Rb2Se3 [Cmc21], -1.5% uniaxial strain along [010] by HSE06@PBE → theoretical band gap 1.34 eV